[DFT-r2SCAN] AuIn₂Sb₂ (P2/c): average DOS within approximately ±0.2 eV of the Fermi level = 0.328 states/eV per atom
[DFT-PBEsol] MoRu (P-6m2), (11-20) surface plane, film 8.2 angstroms in thickness: average DOS within approximately ±0.2 eV of the Fermi level = 0.977 states/eV per atom
[DFT (LDA)] YSc₂N₃ (P-3m1): average DOS within approximately ±0.2 eV of the Fermi level = 0.034 states/eV per atom
[revPBE] NaCl-type scandium monobismuthide, (110) surface plane, film 10.5 angstroms in thickness: average DOS within approximately ±0.2 eV of the Fermi level = 0.388 states/eV per atom
[DFT-PBE] CaPd₂Ge₂ (I4/mmm): average DOS within approximately ±0.2 eV of the Fermi level = 0.535 states/eV per atom
[DFT-r2SCAN] TiCo₂Be (Fm-3m) (remark: doubtful): average DOS within approximately ±0.2 eV of the Fermi level = 0.113 states/eV per atom
[DFT-PBEsol] Si₃C₂Ge (Imm2): average DOS within approximately ±0.2 eV of the Fermi level = 0.133 states/eV per atom
[DFT-PBE] NbBiCl (P3m1): average DOS within approximately ±0.2 eV of the Fermi level = 0.564 states/eV per atom, avg. Fermi velocity v_F = 4.292 10⁵ m/s
[DFT-PBE] RuNiGe₄ (R-3m), (11-20) surface plane, film 6.1 angstroms in thickness: average DOS within approximately ±0.2 eV of the Fermi level = 0.510 states/eV per atom
[DFT-PBEsol] CsCl-type IrAl, (110) surface plane, film 4.2 angstroms in thickness: average DOS within approximately ±0.2 eV of the Fermi level = 0.754 states/eV per atom
[r²SCAN+D3(BJ)] TaNbC2 (P4/mmm): average DOS within approximately ±0.2 eV of the Fermi level = 0.322 states/eV per atom, avg. Fermi velocity v_F = 9.060 10⁵ m/s, Hill-averaged shear modulus G_H = 246.2 GPa, isotropic Young's modulus in the Voigt–Reuss–Hill (VRH) scheme = 592.7 GPa, elastic stiffness constant C11 = 642.2 GPa, elastic stiffness constant C12 = 237.7 GPa
[DFT-PBE] W₅Mo (Cmmm), (010) surface plane, film 9.0 angstroms in thickness: average DOS within approximately ±0.2 eV of the Fermi level = 0.714 states/eV per atom